First-principles data

[HSE06 ΔSCF on r²SCAN+rVV10 geometries] bare monoclinic HfO2(-111), C atom (in C2H6N; bonded to 3 H and N; one of 2 alike) of the adsorbed product of the step Sn(NMe2)4 → Sn(NMe2)3* + NMe2*, coverage 0.76 per nm² (remark: not checked against measurements; the product may have lower forms): C 1s core-electron binding energy shift (ΔCEBE) relative to C attached to 3 H and one N in gaseous Sn(N(CH3)2)4 = -1.01 eV